Relaxed structures from a DFT study of In at the Σ13 (510)[001] symmetric tilt grain boundary in bcc Mo

They can include metastable forms and reference structures, such as a clean host or a free molecule. Learned potentials proposed many of the starting structures, and made any amorphous part.

A periodic cell (InMo125), relaxed in r2SCAN with the first 18 atoms held:
126
Lattice="4.7262 8.0329 0 -4.7262 8.0329 0 0 0 26.3832" pbc="T T T"
Mo -3.151 6.823 0
Mo 0 6.823 0
Mo 3.151 6.823 0
Mo -3.151 9.971 0
Mo 0 9.97 0
Mo 3.151 9.97 0
Mo 0 3.778 1.269
Mo -1.575 11.81 1.269
Mo 1.575 11.81 1.269
Mo 0 0.577 1.606
Mo -1.575 8.61 1.606
Mo 1.575 8.61 1.606
Mo 0 0.577 24.777
Mo -1.575 8.61 24.777
Mo 1.575 8.61 24.777
Mo 0 3.778 25.114
Mo -1.575 11.81 25.114
Mo 1.575 11.81 25.114
Mo -1.576 5.63 2.183
Mo 1.575 5.63 2.185
Mo -0.001 13.662 2.185
Mo -3.151 10.489 2.968
Mo 0 10.489 2.972
Mo 3.15 10.49 2.972
Mo -3.151 7.405 3.447
Mo 0 7.405 3.444
Mo 3.15 7.406 3.443
Mo -0.001 4.344 4.161
Mo -1.574 12.377 4.161
Mo 1.575 12.375 4.158
Mo -0.001 1.217 4.726
Mo -1.575 9.25 4.726
Mo 1.575 9.251 4.73
Mo -1.576 6.175 5.315
Mo 1.575 6.177 5.318
Mo 0 14.208 5.316
Mo -1.577 3.081 5.98
Mo 1.575 3.079 5.969
Mo -0.001 11.113 5.979
Mo -3.152 8.027 6.583
Mo -0.001 8.024 6.577
Mo 3.15 8.024 6.577
Mo -0.001 4.943 7.189
Mo -1.576 12.976 7.189
Mo 1.574 12.976 7.184
Mo -0.004 1.842 7.822
Mo -1.575 9.876 7.821
Mo 1.574 9.877 7.847
Mo -1.574 6.794 8.424
Mo 1.574 6.801 8.439
Mo -0.004 14.827 8.425
Mo -1.579 3.68 9.011
Mo 1.573 3.674 8.984
Mo 0.001 11.713 9.009
Mo -3.153 8.628 9.697
Mo 0.004 8.644 9.705
Mo 3.142 8.645 9.706
Mo -3.154 5.549 10.204
Mo -0.001 5.566 10.208
Mo 3.144 5.566 10.207
Mo -0.027 2.406 10.894
Mo -1.559 10.44 10.892
Mo 1.569 10.416 10.989
Mo -1.548 7.434 11.54
Mo -0.026 15.466 11.541
Mo 1.576 7.451 11.595
Mo -1.594 4.233 11.931
Mo 1.565 4.263 11.898
Mo -0.002 12.265 11.928
Mo -3.149 6.126 13.193
Mo -0.003 6.064 13.192
Mo 3.161 6.062 13.192
Mo -0.014 9.214 13.19
Mo 3.168 9.21 13.194
In -3.147 9.404 13.191
Mo -1.569 4.233 14.456
Mo 1.588 4.263 14.488
Mo 0.021 12.266 14.456
Mo -1.542 7.434 14.843
Mo 1.583 7.451 14.789
Mo -0.02 15.467 14.843
Mo 1.585 10.416 15.395
Mo -0.013 2.406 15.49
Mo -1.545 10.44 15.491
Mo -3.143 5.548 16.18
Mo 0.01 5.566 16.177
Mo 3.156 5.566 16.177
Mo -3.144 8.627 16.686
Mo 0.012 8.644 16.678
Mo 3.15 8.644 16.678
Mo -1.571 3.681 17.375
Mo 1.582 3.675 17.4
Mo 0.009 11.712 17.376
Mo 1.581 6.802 17.945
Mo -1.568 6.796 17.96
Mo 0.003 14.828 17.96
Mo 1.58 9.877 18.537
Mo 0.003 1.843 18.561
Mo -1.568 9.876 18.563
Mo 0.004 4.943 19.194
Mo -1.571 12.976 19.194
Mo 1.58 12.976 19.198
Mo -3.146 8.027 19.801
Mo 0.005 8.024 19.807
Mo 3.155 8.024 19.807
Mo -1.571 3.08 20.405
Mo 1.58 3.079 20.416
Mo 0.005 11.113 20.405
Mo -1.571 6.174 21.069
Mo 1.58 6.176 21.067
Mo 0.005 14.207 21.069
Mo 0.003 1.216 21.657
Mo -1.571 9.248 21.657
Mo 1.579 9.25 21.653
Mo 0.003 4.344 22.222
Mo -1.571 12.376 22.222
Mo 1.579 12.376 22.225
Mo -3.148 7.406 22.937
Mo 0.003 7.406 22.94
Mo 3.153 7.406 22.941
Mo -3.148 10.489 23.416
Mo 0.003 10.49 23.412
Mo 3.153 10.491 23.412
Mo -1.574 5.63 24.201
Mo 1.577 5.629 24.199
Mo 0.001 13.662 24.2

A periodic cell (InMo125), relaxed in r2SCAN with the first 18 atoms held:
126
Lattice="4.7262 8.0329 0 -4.7262 8.0329 0 0 0 26.3832" pbc="T T T"
Mo -3.151 6.823 0
Mo 0 6.823 0
Mo 3.151 6.823 0
Mo -3.151 9.971 0
Mo 0 9.97 0
Mo 3.151 9.97 0
Mo 0 3.778 1.269
Mo -1.575 11.81 1.269
Mo 1.575 11.81 1.269
Mo 0 0.577 1.606
Mo -1.575 8.61 1.606
Mo 1.575 8.61 1.606
Mo 0 0.577 24.777
Mo -1.575 8.61 24.777
Mo 1.575 8.61 24.777
Mo 0 3.778 25.114
Mo -1.575 11.81 25.114
Mo 1.575 11.81 25.114
Mo -1.576 5.63 2.189
Mo 1.575 5.629 2.191
Mo -0.001 13.662 2.186
Mo -3.152 10.492 2.974
Mo 0 10.492 2.974
Mo 3.15 10.493 2.974
Mo -3.151 7.409 3.447
Mo 3.151 7.409 3.447
Mo 0 7.409 3.452
Mo 0 4.347 4.163
Mo -1.576 12.379 4.168
Mo 1.576 12.38 4.168
Mo -0.001 1.229 4.74
Mo -1.576 9.256 4.731
Mo 1.575 9.257 4.732
Mo -1.576 6.18 5.327
Mo 1.573 6.181 5.327
Mo -0.001 14.216 5.316
Mo -1.578 3.085 5.981
Mo 1.575 3.086 5.98
Mo -0.001 11.118 5.989
Mo -3.152 8.027 6.573
Mo -0.002 8.035 6.587
Mo 3.149 8.026 6.573
Mo -0.001 4.949 7.191
Mo -1.577 12.978 7.194
Mo 1.574 12.979 7.194
Mo -1.575 9.886 7.844
Mo 1.569 9.887 7.844
Mo -0.003 1.857 7.854
Mo -1.57 6.814 8.438
Mo 1.565 6.814 8.437
Mo -0.002 14.833 8.424
Mo -1.589 3.696 9.008
Mo 1.582 3.697 9.008
Mo -0.003 11.719 9.02
Mo -3.12 8.613 9.658
Mo 3.116 8.613 9.658
Mo -0.003 8.666 9.737
Mo -3.161 5.583 10.212
Mo -0.004 5.594 10.205
Mo 3.152 5.583 10.212
Mo -1.606 10.455 10.988
Mo 1.592 10.454 10.988
In -0.005 2.283 11.186
Mo -1.574 7.49 11.591
Mo 1.574 7.49 11.592
Mo 0 15.495 11.576
Mo -1.64 4.367 11.922
Mo 1.62 4.367 11.922
Mo -0.009 12.288 11.908
Mo -3.164 6.107 13.205
Mo 0.003 6.117 13.194
Mo 3.171 6.105 13.204
Mo 0.002 9.265 13.185
Mo -3.102 9.227 13.398
Mo 3.106 9.224 13.399
Mo 0.013 12.289 14.449
Mo -1.556 4.268 14.456
Mo 1.584 4.267 14.457
Mo -1.565 7.457 14.813
Mo 1.579 7.455 14.815
Mo 0.006 15.484 14.838
Mo 0.01 2.405 15.41
Mo -1.566 10.442 15.404
Mo 1.586 10.441 15.403
Mo -3.143 5.568 16.175
Mo 0.008 5.568 16.178
Mo 3.159 5.567 16.176
Mo -3.143 8.653 16.675
Mo 0.006 8.655 16.661
Mo 3.156 8.653 16.675
Mo -1.568 3.687 17.369
Mo 1.58 3.687 17.369
Mo 0.006 11.714 17.371
Mo -1.57 6.806 17.944
Mo 1.581 6.806 17.945
Mo 0.005 14.839 17.948
Mo 0.006 1.849 18.536
Mo -1.569 9.883 18.538
Mo 1.581 9.883 18.538
Mo 0.005 4.945 19.193
Mo -1.57 12.978 19.19
Mo 1.581 12.979 19.189
Mo -3.146 8.029 19.801
Mo 0.005 8.029 19.797
Mo 3.155 8.03 19.801
Mo -1.571 3.084 20.401
Mo 1.581 3.083 20.401
Mo 0.005 11.115 20.402
Mo -1.571 6.179 21.062
Mo 1.58 6.179 21.062
Mo 0.004 14.212 21.063
Mo 0.004 1.221 21.649
Mo -1.571 9.253 21.651
Mo 1.579 9.253 21.65
Mo 0.004 4.344 22.219
Mo -1.572 12.378 22.217
Mo 1.579 12.378 22.217
Mo -3.148 7.408 22.936
Mo 0.003 7.408 22.935
Mo 3.153 7.408 22.936
Mo -3.148 10.491 23.41
Mo 0.003 10.492 23.411
Mo 3.153 10.492 23.41
Mo -1.574 5.63 24.196
Mo 1.577 5.63 24.196
Mo 0.002 13.663 24.197

A periodic cell (InMo125), relaxed in r2SCAN with the first 18 atoms held:
126
Lattice="4.7262 8.0329 0 -4.7262 8.0329 0 0 0 26.3832" pbc="T T T"
Mo -3.151 6.823 0
Mo 0 6.823 0
Mo 3.151 6.823 0
Mo -3.151 9.971 0
Mo 0 9.97 0
Mo 3.151 9.97 0
Mo 0 3.778 1.269
Mo -1.575 11.81 1.269
Mo 1.575 11.81 1.269
Mo 0 0.577 1.606
Mo -1.575 8.61 1.606
Mo 1.575 8.61 1.606
Mo 0 0.577 24.777
Mo -1.575 8.61 24.777
Mo 1.575 8.61 24.777
Mo 0 3.778 25.114
Mo -1.575 11.81 25.114
Mo 1.575 11.81 25.114
Mo -1.575 5.627 2.194
Mo 1.576 5.629 2.185
Mo 0 13.66 2.191
Mo -3.15 10.491 2.977
Mo 0.001 10.487 2.971
Mo 3.15 10.487 2.971
Mo -3.15 7.403 3.44
Mo 0.001 7.403 3.449
Mo 3.152 7.403 3.449
Mo 0.001 4.339 4.167
Mo -1.576 12.373 4.166
Mo 1.576 12.373 4.166
Mo 0.002 1.214 4.729
Mo -1.576 9.247 4.729
Mo 1.576 9.248 4.734
Mo -1.574 6.17 5.327
Mo 1.575 6.169 5.316
Mo -0.001 14.203 5.326
Mo -1.576 3.073 5.982
Mo 1.574 3.084 6.002
Mo -0.001 11.106 5.981
Mo -3.151 8.025 6.576
Mo -0.002 8.018 6.587
Mo 3.151 8.018 6.586
Mo 0.003 4.932 7.196
Mo -1.579 12.966 7.196
Mo 1.576 12.967 7.2
Mo 0 1.83 7.828
Mo -1.577 9.864 7.828
Mo 1.574 9.874 7.846
Mo -1.582 6.793 8.436
Mo 1.575 6.788 8.428
Mo 0.005 14.826 8.435
Mo -1.579 3.674 9.011
Mo 0.001 11.707 9.009
Mo 1.574 3.67 9.071
Mo -3.152 8.621 9.714
Mo 0.009 8.637 9.707
Mo 3.14 8.638 9.707
Mo -3.154 5.534 10.225
Mo -0.036 5.594 10.197
Mo 3.181 5.597 10.195
Mo -0.059 2.307 10.898
Mo -1.521 10.341 10.896
Mo 1.571 10.403 10.983
Mo -1.59 7.437 11.58
Mo 1.577 7.434 11.563
Mo 0.016 15.472 11.581
Mo -1.579 4.191 11.936
Mo -0.009 12.228 11.931
In 1.574 4.163 11.968
Mo -3.149 6.078 13.189
Mo -0.015 6.141 13.197
Mo 3.17 6.142 13.197
Mo -3.15 9.195 13.204
Mo 0.009 9.281 13.241
Mo 3.144 9.281 13.241
Mo -1.559 4.281 14.464
Mo 0.001 12.313 14.462
Mo 1.582 4.312 14.58
Mo -1.581 7.475 14.797
Mo 1.58 7.486 14.794
Mo 0.017 15.506 14.798
Mo 0.008 2.422 15.404
Mo -1.571 10.457 15.404
Mo 1.582 10.464 15.391
Mo -3.146 5.595 16.175
Mo 0.01 5.592 16.187
Mo 3.151 5.593 16.186
Mo 0.005 8.672 16.649
Mo 3.155 8.672 16.65
Mo -3.146 8.681 16.667
Mo -1.572 3.702 17.372
Mo 1.579 3.703 17.414
Mo 0.004 11.735 17.372
Mo -1.573 6.829 17.944
Mo 1.579 6.832 17.944
Mo 0.005 14.861 17.944
Mo 0.003 1.864 18.534
Mo -1.572 9.897 18.534
Mo 1.579 9.899 18.531
Mo 0 4.963 19.195
Mo -1.57 12.996 19.194
Mo 1.579 12.995 19.189
Mo -3.148 8.042 19.795
Mo 0.003 8.047 19.797
Mo 3.154 8.047 19.798
Mo -1.573 3.098 20.402
Mo 1.579 3.092 20.413
Mo 0.005 11.13 20.402
Mo -1.572 6.192 21.062
Mo 1.579 6.193 21.06
Mo 0.004 14.225 21.062
Mo 0.002 1.231 21.649
Mo -1.571 9.265 21.648
Mo 1.579 9.265 21.648
Mo 0.001 4.355 22.22
Mo -1.572 12.388 22.219
Mo 1.578 12.387 22.216
Mo -3.149 7.415 22.931
Mo 0.002 7.415 22.935
Mo 3.152 7.416 22.934
Mo -3.149 10.497 23.413
Mo 0.002 10.497 23.41
Mo 3.152 10.497 23.41
Mo -1.575 5.632 24.196
Mo 1.577 5.633 24.195
Mo 0.001 13.665 24.195

A periodic cell (InMo125), relaxed in r2SCAN with the first 18 atoms held:
126
Lattice="4.7262 8.0329 0 -4.7262 8.0329 0 0 0 26.3832" pbc="T T T"
Mo -3.151 6.823 0
Mo 0 6.823 0
Mo 3.151 6.823 0
Mo -3.151 9.971 0
Mo 0 9.97 0
Mo 3.151 9.97 0
Mo 0 3.778 1.269
Mo -1.575 11.81 1.269
Mo 1.575 11.81 1.269
Mo 0 0.577 1.606
Mo -1.575 8.61 1.606
Mo 1.575 8.61 1.606
Mo 0 0.577 24.777
Mo -1.575 8.61 24.777
Mo 1.575 8.61 24.777
Mo 0 3.778 25.114
Mo -1.575 11.81 25.114
Mo 1.575 11.81 25.114
Mo -1.577 5.631 2.183
Mo 1.575 5.63 2.188
Mo 0.001 13.664 2.184
Mo -3.151 10.493 2.967
Mo -0.001 10.494 2.974
Mo 3.151 10.495 2.973
Mo -3.151 7.409 3.448
Mo 0 7.408 3.445
Mo 3.15 7.408 3.445
Mo 0 4.348 4.164
Mo -1.577 12.38 4.164
Mo 1.575 12.383 4.165
Mo 0 1.225 4.734
Mo -1.575 9.258 4.734
Mo 1.575 9.258 4.723
Mo -1.576 6.181 5.319
Mo 1.575 6.189 5.325
Mo -0.001 14.214 5.318
Mo -1.577 3.088 5.984
Mo 1.574 3.094 5.974
Mo -0.001 11.12 5.984
Mo -3.152 8.035 6.586
Mo -0.001 8.029 6.569
Mo 3.15 8.031 6.569
Mo -0.003 4.947 7.188
Mo -1.574 12.981 7.187
Mo 1.574 12.984 7.2
Mo 0.007 1.86 7.843
Mo -1.585 9.893 7.844
Mo 1.574 9.882 7.822
Mo -1.585 6.811 8.432
Mo 1.574 6.793 8.441
Mo 0.007 14.844 8.431
Mo -1.579 3.703 9.016
Mo 1.574 3.681 9.011
Mo -0.001 11.736 9.016
Mo -0.037 8.685 9.64
Mo 3.185 8.686 9.64
Mo -3.153 8.647 9.726
Mo -3.153 5.558 10.224
Mo -0.025 5.567 10.196
Mo 3.17 5.568 10.195
Mo 0.005 2.4 10.983
Mo -1.59 10.432 10.982
Mo 1.571 10.435 10.976
Mo -1.56 7.451 11.579
Mo -0.015 15.485 11.578
In 1.575 7.623 11.658
Mo -1.573 4.224 11.939
Mo 1.569 4.286 11.892
Mo -0.017 12.257 11.937
Mo -3.149 6.103 13.188
Mo -0.048 6.059 13.24
Mo 3.202 6.058 13.239
Mo -3.151 9.268 13.166
Mo -0.043 9.367 13.379
Mo 3.195 9.367 13.379
Mo 1.584 4.241 14.441
Mo -1.59 4.253 14.481
Mo 0.036 12.288 14.479
Mo -1.58 7.448 14.814
Mo 1.58 7.447 14.802
Mo 0.015 15.481 14.814
Mo 0.008 2.412 15.412
Mo -1.57 10.445 15.411
Mo 1.582 10.439 15.442
Mo -3.146 5.579 16.188
Mo 0.006 5.559 16.184
Mo 3.155 5.559 16.183
Mo 0.005 8.646 16.669
Mo 3.155 8.646 16.67
Mo -3.146 8.652 16.66
Mo -1.569 3.684 17.385
Mo 1.579 3.681 17.375
Mo 0.002 11.717 17.384
Mo -1.57 6.805 17.949
Mo 1.579 6.807 17.935
Mo 0.002 14.838 17.948
Mo 0.003 1.846 18.54
Mo -1.572 9.879 18.54
Mo 1.578 9.878 18.548
Mo 0.005 4.944 19.194
Mo -1.574 12.977 19.193
Mo 1.579 12.977 19.197
Mo -3.147 8.029 19.798
Mo 0.003 8.028 19.801
Mo 3.154 8.028 19.802
Mo -1.571 3.081 20.407
Mo 1.579 3.08 20.407
Mo 0.003 11.114 20.407
Mo -1.573 6.178 21.065
Mo 1.579 6.178 21.061
Mo 0.003 14.21 21.065
Mo 0.003 1.219 21.651
Mo -1.573 9.252 21.651
Mo 1.578 9.252 21.654
Mo 0.002 4.344 22.219
Mo -1.573 12.377 22.219
Mo 1.578 12.378 22.221
Mo -3.148 7.408 22.937
Mo 0.003 7.407 22.937
Mo 3.153 7.407 22.937
Mo -3.149 10.491 23.413
Mo 0.001 10.49 23.412
Mo 3.153 10.491 23.413
Mo -1.575 5.63 24.198
Mo 1.576 5.629 24.195
Mo 0.001 13.662 24.196

A periodic cell (InMo125), relaxed in r2SCAN with the first 18 atoms held:
126
Lattice="4.7262 8.0329 0 -4.7262 8.0329 0 0 0 26.3832" pbc="T T T"
Mo -3.151 6.823 0
Mo 0 6.823 0
Mo 3.151 6.823 0
Mo -3.151 9.971 0
Mo 0 9.97 0
Mo 3.151 9.97 0
Mo 0 3.778 1.269
Mo -1.575 11.81 1.269
Mo 1.575 11.81 1.269
Mo 0 0.577 1.606
Mo -1.575 8.61 1.606
Mo 1.575 8.61 1.606
Mo 0 0.577 24.777
Mo -1.575 8.61 24.777
Mo 1.575 8.61 24.777
Mo 0 3.778 25.114
Mo -1.575 11.81 25.114
Mo 1.575 11.81 25.114
Mo -1.576 5.63 2.193
Mo 1.573 5.63 2.194
Mo -0.001 13.665 2.191
Mo -3.155 10.493 2.975
Mo -0.001 10.495 2.976
Mo 3.151 10.493 2.975
Mo -0.001 7.41 3.442
Mo -3.15 7.411 3.455
Mo 3.148 7.41 3.455
Mo -0.002 4.357 4.179
Mo -1.58 12.38 4.168
Mo 1.575 12.38 4.168
Mo -0.003 1.234 4.729
Mo -1.578 9.259 4.74
Mo 1.573 9.259 4.74
Mo -1.575 6.181 5.32
Mo 1.57 6.181 5.321
Mo -0.003 14.218 5.33
Mo -1.58 3.088 5.987
Mo 1.571 3.089 5.987
Mo -0.004 11.124 5.991
Mo -3.163 8.042 6.588
Mo -0.004 8.03 6.571
Mo 3.155 8.041 6.589
Mo -0.004 4.947 7.24
Mo -1.574 12.985 7.195
Mo 1.565 12.986 7.195
Mo 1.565 9.895 7.849
Mo -0.005 1.837 7.856
Mo -1.577 9.895 7.851
Mo 1.615 6.849 8.386
Mo -1.627 6.85 8.384
Mo -0.006 14.835 8.45
Mo -1.616 3.648 9.014
Mo 1.603 3.65 9.015
Mo -0.006 11.718 9.024
Mo -3.167 8.647 9.726
Mo -0.006 8.633 9.728
Mo 3.154 8.648 9.726
Mo -3.152 5.564 10.221
Mo 3.137 5.565 10.221
In -0.009 5.642 10.258
Mo -0.01 2.384 10.976
Mo -1.572 10.418 10.988
Mo 1.552 10.417 10.989
Mo -1.618 7.521 11.647
Mo 1.612 7.518 11.646
Mo -0.003 15.494 11.59
Mo -0.015 12.267 11.927
Mo -1.626 4.163 11.971
Mo 1.597 4.162 11.97
Mo -3.155 6.087 13.196
Mo 0.002 6.054 13.162
Mo 3.16 6.086 13.196
Mo -3.15 9.244 13.233
Mo 3.153 9.241 13.235
Mo 0.001 9.238 13.256
Mo -1.562 4.241 14.475
Mo 1.593 4.24 14.474
Mo 0.016 12.278 14.456
Mo -1.562 7.424 14.814
Mo 1.577 7.425 14.814
Mo 0.007 15.475 14.806
Mo 0.012 2.389 15.404
Mo -1.56 10.417 15.399
Mo 1.585 10.418 15.398
Mo -3.144 5.561 16.171
Mo 0.009 5.57 16.171
Mo 3.162 5.56 16.171
Mo -3.143 8.642 16.653
Mo 0.007 8.643 16.653
Mo 3.157 8.642 16.653
Mo -1.568 3.677 17.371
Mo 1.582 3.677 17.371
Mo 0.007 11.707 17.367
Mo -1.569 6.799 17.941
Mo 1.582 6.799 17.942
Mo 0.006 14.833 17.938
Mo 0.006 1.841 18.531
Mo -1.569 9.874 18.527
Mo 1.581 9.873 18.528
Mo 0.005 4.939 19.184
Mo -1.57 12.972 19.185
Mo 1.581 12.971 19.185
Mo -3.145 8.024 19.792
Mo 0.006 8.024 19.793
Mo 3.156 8.024 19.791
Mo -1.569 3.076 20.398
Mo 1.581 3.076 20.398
Mo 0.005 11.11 20.398
Mo -1.57 6.174 21.058
Mo 1.581 6.174 21.058
Mo 0.005 14.207 21.058
Mo 0.005 1.217 21.646
Mo -1.571 9.25 21.646
Mo 1.58 9.25 21.645
Mo 0.004 4.342 22.214
Mo -1.572 12.374 22.215
Mo 1.579 12.374 22.215
Mo -3.148 7.406 22.932
Mo 0.003 7.406 22.933
Mo 3.153 7.406 22.931
Mo -3.149 10.489 23.409
Mo 0.003 10.489 23.408
Mo 3.154 10.489 23.409
Mo -1.574 5.629 24.192
Mo 1.577 5.628 24.192
Mo 0.001 13.662 24.192

A periodic cell (InMo125), relaxed in r2SCAN with the first 18 atoms held:
126
Lattice="4.7262 8.0329 0 -4.7262 8.0329 0 0 0 26.3832" pbc="T T T"
Mo -3.151 6.823 0
Mo 0 6.823 0
Mo 3.151 6.823 0
Mo -3.151 9.971 0
Mo 0 9.97 0
Mo 3.151 9.97 0
Mo 0 3.778 1.269
Mo -1.575 11.81 1.269
Mo 1.575 11.81 1.269
Mo 0 0.577 1.606
Mo -1.575 8.61 1.606
Mo 1.575 8.61 1.606
Mo 0 0.577 24.777
Mo -1.575 8.61 24.777
Mo 1.575 8.61 24.777
Mo 0 3.778 25.114
Mo -1.575 11.81 25.114
Mo 1.575 11.81 25.114
Mo -1.575 5.63 2.186
Mo 1.576 5.629 2.192
Mo 0.001 13.663 2.187
Mo -3.151 10.491 2.967
Mo -0.002 10.49 2.977
Mo 3.153 10.49 2.977
Mo 0 7.405 3.447
Mo 3.151 7.405 3.447
Mo -3.151 7.412 3.457
Mo -0.001 4.343 4.17
Mo -1.576 12.376 4.17
Mo 1.575 12.383 4.157
Mo -0.001 1.218 4.727
Mo -1.575 9.251 4.727
Mo 1.576 9.257 4.74
Mo -1.575 6.174 5.314
Mo 1.574 6.179 5.332
Mo -0.004 14.207 5.314
Mo -1.583 3.086 5.988
Mo 1.574 3.079 5.972
Mo 0.005 11.119 5.987
Mo -3.152 8.023 6.598
Mo 0.01 8.03 6.581
Mo 3.138 8.03 6.581
Mo 0.005 4.949 7.197
Mo -1.584 12.982 7.197
Mo 1.574 12.962 7.194
Mo -0.048 1.881 7.801
Mo -1.533 9.915 7.802
Mo 1.573 9.876 7.864
Mo -1.525 6.759 8.402
Mo -0.053 14.791 8.403
Mo 1.573 6.795 8.456
Mo -1.585 3.684 9.032
Mo 1.572 3.651 9.034
Mo 0.002 11.717 9.033
In -3.153 8.645 9.705
Mo -0.013 8.655 9.743
Mo 3.158 8.654 9.743
Mo -3.156 5.622 10.21
Mo 0.002 5.562 10.224
Mo 3.139 5.563 10.223
Mo 1.569 10.45 10.983
Mo -0.055 2.432 11.088
Mo -1.535 10.466 11.091
Mo 1.576 7.463 11.588
Mo -1.529 7.453 11.66
Mo -0.045 15.485 11.661
Mo -1.608 4.268 11.934
Mo 1.565 4.259 11.943
Mo 0.014 12.3 11.935
Mo -3.149 6.124 13.221
Mo 0.01 6.098 13.206
Mo 3.146 6.099 13.205
Mo 0.002 9.26 13.209
Mo 3.151 9.26 13.209
Mo -3.151 9.271 13.302
Mo -1.563 4.254 14.464
Mo 1.588 4.264 14.483
Mo 0.012 12.287 14.466
Mo -1.567 7.453 14.831
Mo 1.582 7.466 14.813
Mo 0.004 15.485 14.832
Mo 0.012 2.408 15.401
Mo -1.57 10.441 15.402
Mo 1.585 10.442 15.406
Mo -3.144 5.572 16.185
Mo 0.006 5.574 16.182
Mo 3.159 5.575 16.182
Mo -3.145 8.657 16.663
Mo 0.006 8.659 16.664
Mo 3.155 8.659 16.664
Mo -1.57 3.688 17.373
Mo 1.581 3.689 17.38
Mo 0.006 11.721 17.374
Mo -1.57 6.811 17.948
Mo 1.58 6.813 17.945
Mo 0.005 14.844 17.949
Mo 0.004 1.853 18.534
Mo -1.57 9.886 18.534
Mo 1.58 9.885 18.535
Mo 0.004 4.949 19.192
Mo -1.571 12.983 19.193
Mo 1.579 12.981 19.192
Mo -3.146 8.032 19.799
Mo 0.006 8.033 19.799
Mo 3.155 8.034 19.799
Mo -1.57 3.085 20.402
Mo 1.581 3.084 20.404
Mo 0.005 11.117 20.403
Mo -1.571 6.181 21.063
Mo 1.579 6.181 21.061
Mo 0.004 14.214 21.063
Mo 0.003 1.222 21.649
Mo -1.572 9.255 21.649
Mo 1.579 9.255 21.649
Mo 0.004 4.347 22.219
Mo -1.571 12.38 22.219
Mo 1.58 12.38 22.219
Mo -3.148 7.41 22.935
Mo 0.002 7.409 22.934
Mo 3.153 7.41 22.936
Mo -3.149 10.493 23.411
Mo 0.002 10.492 23.41
Mo 3.153 10.493 23.411
Mo -1.574 5.631 24.196
Mo 1.577 5.63 24.194
Mo 0.001 13.664 24.195

A periodic cell (InMo125), relaxed in r2SCAN with the first 18 atoms held:
126
Lattice="4.7262 8.0329 0 -4.7262 8.0329 0 0 0 26.3832" pbc="T T T"
Mo -3.151 6.823 0
Mo 0 6.823 0
Mo 3.151 6.823 0
Mo -3.151 9.971 0
Mo 0 9.97 0
Mo 3.151 9.97 0
Mo 0 3.778 1.269
Mo -1.575 11.81 1.269
Mo 1.575 11.81 1.269
Mo 0 0.577 1.606
Mo -1.575 8.61 1.606
Mo 1.575 8.61 1.606
Mo 0 0.577 24.777
Mo -1.575 8.61 24.777
Mo 1.575 8.61 24.777
Mo 0 3.778 25.114
Mo -1.575 11.81 25.114
Mo 1.575 11.81 25.114
Mo -1.575 5.63 2.192
Mo 1.576 5.63 2.193
Mo 0 13.663 2.192
Mo -3.152 10.493 2.977
Mo -0.001 10.493 2.976
Mo 3.151 10.493 2.976
Mo 0 7.409 3.45
Mo -3.15 7.409 3.454
Mo 3.151 7.409 3.454
Mo 0 4.347 4.174
Mo -1.576 12.38 4.167
Mo 1.574 12.38 4.167
Mo -0.001 1.222 4.733
Mo -1.576 9.257 4.739
Mo 1.576 9.257 4.739
Mo -1.576 6.181 5.329
Mo 1.572 6.181 5.329
Mo -0.001 14.215 5.327
Mo -1.576 3.085 5.99
Mo 1.571 3.085 5.991
Mo -0.002 11.118 5.987
Mo -3.151 8.032 6.594
Mo -0.002 8.03 6.587
Mo 3.147 8.032 6.595
Mo -0.002 4.957 7.22
Mo -1.58 12.98 7.197
Mo 1.575 12.98 7.197
Mo -0.004 1.856 7.845
Mo -1.578 9.882 7.853
Mo 1.571 9.883 7.852
Mo -1.573 6.805 8.446
Mo 1.567 6.804 8.446
Mo -0.003 14.841 8.448
Mo -1.581 3.692 9.021
Mo 1.573 3.692 9.021
Mo -0.004 11.728 9.016
Mo -0.004 8.647 9.713
Mo -3.161 8.662 9.723
Mo 3.155 8.663 9.723
Mo -3.162 5.573 10.21
Mo 3.153 5.575 10.209
Mo -0.005 5.562 10.274
Mo -0.007 2.381 10.987
Mo -1.569 10.435 10.962
Mo 1.555 10.437 10.962
Mo -1.626 7.506 11.546
Mo 1.623 7.507 11.544
Mo -0.001 15.484 11.587
Mo -1.63 4.184 11.92
Mo 1.614 4.185 11.916
Mo -0.011 12.277 11.924
Mo -3.159 6.087 13.192
In 0.001 6.058 13.192
Mo 3.16 6.087 13.192
Mo -3.166 9.243 13.193
Mo 0 9.212 13.187
Mo 3.165 9.243 13.191
Mo -1.613 4.184 14.469
Mo 1.631 4.186 14.465
Mo 0.012 12.276 14.459
Mo -1.62 7.506 14.84
Mo 1.629 7.508 14.838
Mo 0.005 15.484 14.797
Mo 0.008 2.381 15.395
Mo -1.555 10.436 15.419
Mo 1.57 10.434 15.423
Mo 0.006 5.562 16.11
Mo -3.152 5.573 16.175
Mo 3.164 5.572 16.174
Mo 0.004 8.647 16.671
Mo -3.154 8.661 16.66
Mo 3.163 8.661 16.661
Mo -1.572 3.691 17.363
Mo 1.582 3.692 17.363
Mo 0.005 11.727 17.368
Mo -1.566 6.805 17.938
Mo 1.574 6.806 17.938
Mo 0.004 14.842 17.936
Mo 0.004 1.857 18.538
Mo -1.571 9.883 18.529
Mo 1.578 9.883 18.531
Mo 0.004 4.957 19.162
Mo -1.574 12.98 19.186
Mo 1.581 12.98 19.187
Mo -3.145 8.032 19.789
Mo 0.004 8.03 19.796
Mo 3.153 8.032 19.789
Mo -1.57 3.084 20.394
Mo 1.577 3.084 20.394
Mo 0.003 11.118 20.398
Mo -1.571 6.18 21.055
Mo 1.577 6.18 21.055
Mo 0.003 14.214 21.057
Mo 0.003 1.221 21.65
Mo -1.573 9.256 21.644
Mo 1.579 9.255 21.645
Mo 0.003 4.347 22.209
Mo -1.572 12.381 22.216
Mo 1.578 12.38 22.216
Mo -3.148 7.41 22.93
Mo 0.002 7.409 22.934
Mo 3.152 7.41 22.93
Mo -3.15 10.493 23.407
Mo 0.002 10.493 23.407
Mo 3.154 10.494 23.407
Mo -1.574 5.63 24.191
Mo 1.577 5.63 24.19
Mo 0.001 13.664 24.192
